Crystal	Symmetry	Method	Result
tetragonal MgZr3N4	I4/mmm	DFT-r2SCAN	volume 12 A^3/atom
monoclinic Ti3V2O11	C2	r2SCAN+U	mass per unit volume 3.77 g/cm^3; ΔE vs. competing phases 33 meV/atom